[HSE] orthorhombic ordered Ba₀.₅Sr₀.₅ZrO₃ [Cmmm]: theoretical band gap = 4.65 eV